## 4H-carborundum (space group P6₃mc), vanadium on the Si site adjacent to a F interstitial defect, 4H polytype, charge +1, spin 1/2, on the quasi-cubic site of Si, about C1 symmetry, nucleus: V with 1 F at 1.85 Å, 4 C at 1.91 to 2.14 Å and 3 Si at 2.52 to 2.57 Å, part of the defect and with the most spin
DFT-HSE06 results
remark: transition-metal guests' couplings missed their lab check; the orbital term is left out, and may be large
isotropic ⁵¹V hyperfine coupling constant: -107 MHz
A_dip(⁵¹V) (A_∥ = A_iso + 2A_dip): -88.9 MHz

## diamond-cubic germanium, vanadium interstitial defect, at the measured lattice, charge +1, spin 2, about Td symmetry, nucleus: V with 10 Ge at 2.57 to 2.87 Å, part of the defect and with the most spin
PBEsol on HSE06 geometries results
remark: transition-metal guests' couplings missed their lab check; not a gapped ground state in this method; the orbital term is left out, and may be large
isotropic ⁵¹V hyperfine coupling constant: -41.9 MHz
A_dip(⁵¹V) (A_∥ = A_iso + 2A_dip): 0.00 MHz

## rock-salt magnesium monoxide, vanadium on the Mg site, charge +2, spin 1/2, about D4h symmetry, nucleus: V with 6 O at 1.90 to 1.99 Å, part of the defect and with the most spin
r²SCAN on HSE06 geometries results
remark: transition-metal guests' couplings missed their lab check; the orbital term is left out, and may be large
isotropic ⁵¹V hyperfine coupling constant: -97.3 MHz
A_dip(⁵¹V) (A_∥ = A_iso + 2A_dip): -102 MHz

## monoclinic zirconium(IV) oxide (space group P2₁/c), vanadium on the Zr site, charge -1, spin 1, about C1 symmetry, nucleus: V with 7 O at 2.02 to 2.33 Å, part of the defect and with the most spin
DFT-HSE06 results
remark: transition-metal guests' couplings missed their lab check; the orbital term is left out, and may be large
isotropic ⁵¹V hyperfine coupling constant: -141 MHz
A_dip(⁵¹V) (A_∥ = A_iso + 2A_dip): 22.3 MHz